Calculations on the nitrogen-on-oxygen substitutional defect in InGaZnO4 (amorphous) (O position, pre-defect bond distances (Å): 1.97 (Zn), 2.01 (Ga), 2.11 (In), 2.54 (In), E_C − E_F = 0, ref. ½N2 and ½O2) with r2SCAN (remark: a learned potential made the glass; not checked against measurements, and a related check on crystals missed; a single hole may be bound too weakly; one site in one model) yield an E_f (q = 0) of 4.78 eV.